Simulation summary

Calculations on an O atom (bonded to 3 In and 1 Zn; 2.92 Å from the defect) at interstitial H (charge -1; as H on metal; nearest metals Ga at 1.6 Å, Zn at 1.8 Å, Ga at 3.0 Å, Zn at 3.2 Å and Ga at 3.3 Å) in reduced-density amorphous InGaZnO<sub>4</sub> (ρ = 5.24 g cm⁻³) with r2SCAN (remark: such values missed their lab check; a learned potential made the glass; usually not the lowest form at this charge) yield a quadrupole coupling C_Q of ¹⁷O of 1.68 MHz and a field-gradient asymmetry η of 0.04.